First-principles data

According to DFT (LDA), Ir1 Mo1 O9 W1 in P4mm, tetragonal (remark: doubtful: it includes the strain energy of another functional's geometry) has an E_f of -1.83 eV per atom. At the DFT (LDA) level, Ag1 Ni1 Pt2 Si4 in Pm, monoclinic (remark: doubtful: it includes the strain energy of another functional's geometry) shows an E_f of -0.39 eV per atom.